## MgHf2CoIr2Al2 [P-4m2]
DFT (r2SCAN) results
maximum local spin magnetic moment μ_spin within a sphere: 1.58 μB

## Br₆HgInU [P3̄1c]
r2SCAN+U results
maximum local spin magnetic moment μ_spin within a sphere: 1.36 μB

## FeGaRh₆ [C2/m]
DFT (r2SCAN) results
maximum local spin magnetic moment μ_spin within a sphere: 3.36 μB

## Mo₂Pd₉Zn [P4/mmm]
DFT (r2SCAN) results
maximum local spin magnetic moment μ_spin within a sphere: 1.06 μB

## F₅FeZn [P1̄]
r2SCAN+U results
maximum local spin magnetic moment μ_spin within a sphere: 4.08 μB
relative energy of the lowest-lying non-altermagnetic spin structure (lowest altermagnet taken as zero): -0.9 meV per magnetic atom

## Al₂CrCu [P4/mmm]
DFT (r2SCAN) results
maximum local spin magnetic moment μ_spin within a sphere: 2.79 μB

## Cl₆CrCsPu [C2]
r2SCAN+U results
maximum local spin magnetic moment μ_spin within a sphere: 4.69 μB

## CdCsGdS₃ [Cmcm]
r2SCAN+rVV10 results
maximum local spin magnetic moment μ_spin within a sphere: 6.96 μB
relative energy of the lowest-lying non-altermagnetic spin structure (lowest altermagnet taken as zero): -1.6 meV per magnetic atom

## Co₃CrP₄ [Pm]
DFT (r2SCAN) results
maximum local spin magnetic moment μ_spin within a sphere: 0.73 μB

## NiSeO₄·H₂O [C2/c]
r2SCAN+U results
maximum local spin magnetic moment μ_spin within a sphere: 1.72 μB
relative energy of the lowest-lying non-altermagnetic spin structure (lowest altermagnet taken as zero): -3.2 meV per magnetic atom

## Fe₅NiO₂₄P₆ [P1]
r2SCAN+U results
maximum local spin magnetic moment μ_spin within a sphere: 4.10 μB

## B₃LaNiO₇ [Cmme]
r2SCAN+U results
maximum local spin magnetic moment μ_spin within a sphere: 1.68 μB
avg. spin splitting (VBM − 1 eV to VBM): 0.015 eV
average spin splitting in the lowest 1 eV of unoccupied states: 0.006 eV
relative energy of the lowest-lying non-altermagnetic spin structure (lowest altermagnet taken as zero): 0.1 meV per magnetic atom

## orthorhombic YFeO3 [Pnma]
r2SCAN+U results
maximum local spin magnetic moment μ_spin within a sphere: 3.94 μB
avg. spin splitting (VBM − 1 eV to VBM): 0.018 eV
average spin splitting in the lowest 1 eV of unoccupied states: 0.006 eV
relative energy of the lowest-lying non-altermagnetic spin structure (lowest altermagnet taken as zero): 28 meV per magnetic atom

## Bi₂CuO₆Ru [P2₁/c]
r2SCAN+U results
maximum local spin magnetic moment μ_spin within a sphere: 1.39 μB
avg. spin splitting (VBM − 1 eV to VBM): 0.041 eV
average spin splitting in the lowest 1 eV of unoccupied states: 0.030 eV
relative energy of the lowest-lying non-altermagnetic spin structure (lowest altermagnet taken as zero): 11 meV per magnetic atom

## Mn₂Pd₈Ti [C2/m]
DFT (r2SCAN) results
maximum local spin magnetic moment μ_spin within a sphere: 4.12 μB

## MnSi₂Ta [Immm]
DFT (r2SCAN) results
maximum local spin magnetic moment μ_spin within a sphere: 1.92 μB
relative energy of the lowest-lying non-altermagnetic spin structure (lowest altermagnet taken as zero): -18 meV per magnetic atom